Calculated properties

| Compound | Case | Theory | Remark | Isotropic ¹¹⁵In hyperfine coupling a [MHz] | Axial ¹¹⁵In hyperfine coupling b (A∥ = a + 2b) [MHz] |
|---|---|---|---|---|---|
| cubic indium sesquioxide | F–Mo complex (F_i–Mo_In), charge +1, spin 1/2, on the In site with 6 O at a mean 2.19 Å, about C1 symmetry, nucleus: In with 6 O at 2.12 to 2.25 Å, 3.37 Å from the atom with the most spin | r2SCAN on HSE06 geometries | the isotropic part lacks core polarization | 127 | 2.35 |